First-principles data

compound	symmetry	case	method	remark	IP [eV]
MgIrO$_{4}$(010)	P2/c, #13	-	r²SCAN	-	5.73
NiTeO$_{3}$(001)	Pnma, #62	-	r²SCAN	-	5.67
Nd$_{2}$SiI$_{2}$(0001)	R$\bar{3}$m, #166	-	r2SCAN+rVV10	4f levels left out	4.97
NiGaAlO4	P4122	(110) surface	r²SCAN	-	5.15
Rb2Zn3O4	C2/c	(110) surface	r²SCAN	-	2.84
2H-VTe$_{2}$(0001)	-	-	r2SCAN+rVV10	-	5.34
K$_{2}$PdS$_{2}$(011)	Immm, #71	-	r²SCAN	-	3.38
Tm2(CN2)3	C2/m	(100) surface	r2SCAN+rVV10	4f levels left out	5.77
Cd$_{4}$ZnO$_{5}$(11$\bar{2}$0)	R3m, #160	-	r²SCAN	-	5.76
Sr$_{3}$Sb$_{2}$O$_{8}$(11$\bar{2}$3)	R$\bar{3}$m, #166	-	r²SCAN	-	6.17
Sr$_{24}$Hf$_{5}$SnO$_{36}$(11$\bar{2}$0)	P$\bar{3}$, #147	-	r²SCAN	-	4.08
KLi2BN2	I4/mmm	(101) surface	r²SCAN	-	2.34
Y$_{2}$Mn$_{2}$O$_{7}$(211)	Fd$\bar{3}$m, #227	-	r2SCAN+U+rVV10	-	5.47
Ca4ZrN4	P-1	(01-1) surface	r²SCAN	-	2.48
ZrSnF6	P2/c	(010) surface	r²SCAN	-	6.54
LiHgAsO$_{4}$(100)	I$\bar{4}$, #82	-	r²SCAN	-	7.75